DFT results

Formula & Space group & Functional & Result \\
\hline
Fm-3m Pt(110) on I41/amd LuVO4(100) & - & r²SCAN+rVV10 & shortest distance across 2.04 Å; interface dipole 0.271 eV \\
AgCuInGaTe4 & I-4 & DFT-r2SCAN & theoretical least direct gap 0.54 eV \\